DFT results

DFT (LDA) predicts that Al-doped wurtzite ZnO with Al on 12.5% of cation sites and charge-compensating vacancies on 6.25% of cation sites (zero stress, single Zn39Al6O48 SQS, homogeneous polarization switching via the nonpolar h-BN-like phase) has a switched charge density along c divided by two (Ps) of 85.8 μC/cm².
DFT-r2SCAN gives Al-doped wurtzite Zn0.67Mg0.33O with Al on 4.17% of cation sites and charge-compensating vacancies on 2.08% of cation sites (zero stress, single Zn29Mg16Al2O48 SQS, homogeneous polarization switching via the nonpolar h-BN-like phase) a switched charge density along c divided by two (Ps) of 81.8 μC/cm².